{"compound": "MgBeGeO4", "space_group": "Pnma", "system": "neutral O vacancy, O-rich", "method": "r2SCANh", "energy of formation [eV]": 5.44}
{"compound": "CsCuThTe3", "space_group": "Cmcm", "method": "r²SCAN", "volume [Å³ per atom]": 37.2}